DFT results

| compound | system | method | remark | ε(+5/+2) − E_VBM, a-In₂O₃ [eV] |
|---|---|---|---|---|
| O vacancy with added NH near the interface of amorphous HfO₂ on amorphous In₂O₃ | 0.6 Å into the a-In₂O₃ from interface 1 | hybrid DFT (HSE06) | one site in one model; the glass itself may hold the carrier; the passivant doesn't stay bonded at the defect; the defect moves or rebonds away from this site; includes a wider rearrangement of the stack; this method missed its lab check | 1.55 |